transition-state theory on HSE06-D3(BJ)//r2SCAN+rVV10 gives (1-ethyl-1,4-cyclohexadiene)(ethylbenzene)ruthenium adsorbed on a full inhibitor layer of bis(dimethylamino)dimethylsilane (bound by SiMe2(NMe2)2 + H* → SiC4H12N* + C2H7N; 2.1 per nm²), less one molecule per cell, on amorphous SiO2 with 4.1 OH per nm² (1.45 nm² cell, gas at 10 Pa) (remark: not checked against measurements; one patch of a glass that a learned potential made; the reference layer relaxed to a lower form; the slab has a lower form; with estimated vibrations) a base-10 logarithm of the equilibrium fractional coverage of the intact adsorbate at 250 °C, without reactions of -5.1.